DFT results

At the r2SCAN level, O7Si2W [No. 51] shows a formation energy of -2.7 eV/atom.
According to r2SCAN, MnO5Re [No. 82] has a volume of 14 Å³/atom.
At the B3LYP level, As12BeCd7P4Si7Ti [No. 1] shows a magnetic moment of 0.0 μB/atom.
At the r2SCAN level, B8CrMn [No. 18] shows a formation energy of -0.3 eV/atom.
At the r2SCAN level, B4C15HfTa16 [No. 164] shows a density of 14.04 g/cm³, an energy above competing phases of 10 meV/atom, a cohesive energy of 8.29 eV/atom and a states at Fermi level of 0.28 per eV per atom.
According to HSE06, as a correction to r²SCAN+rVV10, the Bi2NiO14Se2Te (0001) surface [No. 163] has an ionisation energy by HSE06 of 10.17 eV and an electron affinity by HSE06 at the most stable face of 8.46 eV.
According to r2SCAN, C5Hf8N18Na2 [No. 166] has a magnetic moment of 0.0 μB/atom.
At the the study of doping limits (r²SCAN+rVV10, against HSE06's band edges) level, GaGeSe [No. 166] shows a p-type doping limit above the valence-band top of -0.75 eV and a n-type doping limit below the conduction-band bottom of -0.23 eV.